compound	space group	case	theory	remark	result
Ni 5-mer on monolayer hexagonal BN	-	lowest flat-lying form	r2SCAN+rVV10	-	shortest Ni-Ni distance within the cluster 2.25 Å; shortest distance to a surface N atom 2.05 Å; net Bader charge on the cluster 0.36 e; net Hirshfeld spin moment on the cluster 4.1 μB; adhesion energy against the free cluster frozen in this shape (positive if bound) 1.10 eV
Rh(111) with one in four surface atoms substituted by Pb	-	-	RPBE	the added element's arrangement is assumed	work function 4.12 eV
rutile cell of 8 TiO₂ formula units in which hafnium replaces 1 of the titanium atoms	-	(101) film clamped to the lattice of SnO2, space group P1	DD-PBE0 on r2SCAN+rVV10 geometries	not checked against measurements; for one orientation of the dopants	calculated band gap 3.48 eV
gas-phase dissociative ionization e⁻ + ZnMe2(PH3) → ZnMe(PH3)⁺ + CH3 + 2 e⁻	-	-	ωB97M-V//ωB97X-D3(BJ)	not checked against measurements	thermochemical threshold energy at 0 K 8.47 eV
shorted PbTiO₃-based FeCAP (P4mm phase, (001) orientation) with Pt(001) electrodes	-	16 cation planes thick, ending in TiO2 below and PbO above, fcc Pt strained to fit the film, abrupt single-domain model, polarized toward the top interface, planes counted from the interface that the polarization points away from	r2SCAN+rVV10	not checked against measurements	density of states at the Fermi level in cation plane 7 1.5e-06 per eV per cation; density of states at the Fermi level in cation plane 8 1.1e-06 per eV per cation; density of states at the Fermi level in cation plane 9 1.7e-06 per eV per cation; density of states at the Fermi level in cation plane 10 8.7e-06 per eV per cation; density of states at the Fermi level in cation plane 11 2.8e-05 per eV per cation; density of states at the Fermi level in cation plane 12 0.00013 per eV per cation
free pair of neutral iron and osmium atoms	-	lowest electronic state found, relative to the separate atoms	scalar-relativistic Hartree-Fock	not checked against measurements; lacks spin-orbit coupling, which matters here	interaction energy (1 Å apart) 138.9 eV; interaction energy (1.1 Å apart) 85.29 eV; interaction energy (1.2 Å apart) 53.24 eV; interaction energy (1.3 Å apart) 34.45 eV; interaction energy (1.4 Å apart) 23.58 eV; interaction energy (1.5 Å apart) 17.16 eV
Al(N(CH₃)₂)2Cl* → Al(N(CH₃)₂)2* + Cl* on the Al-terminated Al₃Ti(110) surface	-	-	rev-vdW-DF2	-	Al-Cl distance in the transition state (breaking bond) 3.10 Å; magnitude of the transition state's imaginary frequency (rigid slab) 74 cm-1; net Bader charge on the adsorbate in the transition state -1.49 e; zero-point correction to the forward barrier -0.03 eV
amorphous phase of Ta₂O₅	-	reaction Ta-O + H2O → Ta-OH + H-O of one molecule with one Ta-O bond, at one 1.85 Å bond picked for a low transition state, with the attacked Ta bonded to 5 O, and the leaving O to 2 Ta at an angle of 134° to the bond, with the molecule beside it, before it reacts	r2SCAN+rVV10	a learned potential made the glass; other bonds change too	distance from the attacked Ta to the leaving O 1.87 Å; distance from the attacked Ta to the molecule's O 2.49 Å; distance from the molecule's O to the transferred H 0.99 Å; distance from the leaving O to the transferred H 2.29 Å
3C-silicon carbide	#216	molybdenum substitutional on carbon (MoC)	r2SCAN with HSE06 band edges	such peaks were too low in GaN	emission peak if radiative (hole capture at charge +1) 1.01 eV
wurtzite GaN with La on 33.3% of the cation sites	-	(0001) film at -2% biaxial strain, one quasi-random Ga32La16N48 cell, single domain	r2SCAN	the same calculation in r2SCAN+rVV10 missed its lab check; functionals disagree widely	piezoelectric constant d33,f of a clamped film (along its normal) 0.77 pm/V
CsCl-type IrAl(110) with one adsorbed Al atom per cell	-	101 Å² surface cell	r2SCAN	-	mean Al-Al bond length between added atoms and the substrate 2.84 Å; mean Ir-Al bond length between added atoms and the substrate 2.39 Å
α-ThSi2-type lanthanum disilicide	-	-	LAK	not checked against measurements	Fermi surface area summed over both spins 20.8 Å⁻²; mean Fermi velocity 7.69 ×10⁵ m/s; density of states at the Fermi level 0.417 states/(eV atom)